DFT results

| Crystal | Symmetry | System | Functional | VBM depth below vacuum [eV] |
|---|---|---|---|---|
| baddeleyite-type hafnia | - | (010) face, slab thickness = 7.8 Å | DFT-PBE | 3.78 |
| germanium(IV) sulfide (GeS2) | - | sheet | DFT-PBE | 5.68 |
| SnSb2Te4 | R-3m | sheet, 2 layers | rVV10 | 4.91 |
| monoclinic ordered Ge0.5Si0.5O2 | Pc, #7 | (010) face, slab thickness = 21.2 Å | HSE06@PBE | 9.39 |